Crystal; Space group; Theory; Imaginary part of the interband dielectric function at 3 eV; Imaginary part of the interband dielectric function at 5 eV
Mg2RuSi2; C2/m; r2SCAN; 15; 8.1